First-principles data

Within r²SCAN+rVV10, the band of the bend of OH bonded to Si (mixed with the skeletal bend at CH bonded to two C and Hf; the lower in wavenumber of 2 such; one mode per cell) at the reacting site after the step O-H* + Hf(MeCp)2Me(OMe) → O-Hf(MeCp)2(OMe)* + CH4 on α-cristobalite SiO2(101) with a single-silanol density of 4.9 nm⁻² (A_cell = 1.6 nm²) (remark: not checked against measurements; the product may have lower forms) is found to have an infrared band strength per cell for out-of-plane polarisation of 24 km/mol.